DFT results

* cobalt monosilicide (CoSi) (P213, no. 198), Ir substitutional on Si: DFT (PBEsol) (remark: it's magnetic in only some functionals) local magnetic moment of the Ir defect atom, positive when parallel to the cell's total moment 0.00 μ_B